DFT results

r²SCAN gives IrCs$_4$O$_4$ in C2/m, No. 12 a bandgap pressure coefficient α$_P$ of -26.1 meV/GPa, a theoretical band-gap deformation potential dE_g/d ln V of 0.65 eV, a theoretical change in the smallest direct energy gap per unit volumetric strain of 0.40 eV, a relative change in magnetic moment per unit volumetric strain, (dM/M)/(dV/V) of 0.06 and an inverse volume compressibility of 24.8 GPa.
r2SCAN+rVV10 predicts that YErTl$_2$Se$_4$ in P2/m, No. 10 (remark: 4f levels left out) has a distance to the convex hull of 0.0 meV/atom, a volumetric mass density of 7.21 g cm⁻³ and a ΔE$_f$ with SOC of -1.571 eV atom⁻¹.